With DD-PBE0 on HSE06 geometries, we obtain for a pair made of a strontium substitutional on zirconium and a fluorine substitutional on oxygen in baddeleyite (ZrO2) (charge 0, spin 1/2, on the O site with 3 Zr at a mean 2.09 Å, about C1 symmetry, nucleus: Zr with 7 O at 2.04 to 2.31 Å, 3.94 Å from the atom with the most spin) (remark: this charge is never the stable one; the sign means little, as η is near 1) a ⁹¹Zr quadrupole coupling constant CQ of -22.0 MHz.